| Crystal | Space group | System | Method | Remark | γ_surf [J/m^2] |
|---|---|---|---|---|---|
| ordered Cd0.5Zn0.5Sb2(110) surface | F222 | 4.6 Å thick film | LDA | doubtful: it includes the strain energy of another functional's geometry | 0.52 |
| Ir3Pt | P63/mmc | (0001) surface, 4.5 Å film | PET-MAD-S 1.6 (machine-learned potential) | - | 2.13 |
| orthorhombic ZnGeN2(100) surface | Pna21 | 13.5 Å thick film | PBE | doubtful: it includes the strain energy of another functional's geometry | 1.65 |
| Y2C electride | R-3m | (11-20) surface, 9.0 Å film | LDA | doubtful: it includes the strain energy of another functional's geometry | 1.45 |
| CdZnS2 | R3m | (11-20) surface, 7.9 Å film | PBEsol | - | 0.37 |
| BaNi2P2(100) surface | I4/mmm | 5.9 Å thick film | vdW-DF-C09 | - | 1.36 |
| ordered AlSe0.5S0.5(100) surface | Pmn21 | 7.5 Å thick film | r2SCAN | doubtful: it includes the strain energy of another functional's geometry | 0.63 |
| LiAgTa2Te6(010) surface | C2/m | 5.5 Å thick film | PBEsol | - | 0.77 |
| Fe3Si | Fm-3m | (110) surface, 4.0 Å film | PBE | - | 2.17 |
| Cd2HgSeTe2(010) surface | Imm2 | 4.6 Å thick film | PET-MAD-S 1.6+D3(BJ) (machine-learned potential) | - | 0.32 |
| CsCl-type RuSi(110) surface | Pm-3m | 8.2 Å thick film | PBEsol | - | 1.95 |
| tetragonal AgGaS2(110) surface | - | 10.0 Å thick film | PBEsol | - | 0.42 |
| CaBi2(001) surface | Cmcm | 4.5 Å thick film | PBEsol+D3(BJ) | doubtful: it includes the strain energy of another functional's geometry | 0.89 |
| zinc-blende CdSe(110) surface | F-43m | 13.2 Å thick film | LAK | doubtful: it includes the strain energy of another functional's geometry | 0.40 |
| TiNbGe2 | Cmmm | (010) surface, 7.0 Å film | PET-OMat-S (machine-learned potential) | - | 0.91 |
| Sn3SeTe2(11-20) surface | P-3m1 | 8.9 Å thick film | PET-OMAD-S (machine-learned potential) | - | 0.30 |
| Au2AgSn | P-6m2 | (11-20) surface, 6.2 Å film | MACE-MPA-0 (machine-learned potential) | - | 0.50 |
| CsAg3S2(100) surface | C2/m | 7.3 Å thick film | LDA | doubtful: it includes the strain energy of another functional's geometry | 0.69 |
| Pb3Se2Te | C2/c | (010) surface, 6.6 Å film | PET-OMAD-S (machine-learned potential) | - | 0.53 |
| MnPtAs(110) surface | F-43m | 4.2 Å thick film | PBE | doubtful: it includes the strain energy of another functional's geometry | 1.03 |
| zinc-blende TlBi(110) surface | - | 7.4 Å thick film | SevenNet-l3i5 (machine-learned potential) | - | 0.17 |
| C2Si(11-20) surface | P3m1 | 5.9 Å thick film | WC | doubtful: it includes the strain energy of another functional's geometry | 1.99 |
| ordered Ge0.5Si0.5O2(010) surface | Cmmm | 15.3 Å thick film | PBEsol | - | 1.15 |
| ordered Ga0.6Al0.4P0.6As0.4(100) surface | Imm2 | 3.9 Å thick film | PBE | doubtful: it includes the strain energy of another functional's geometry | 0.61 |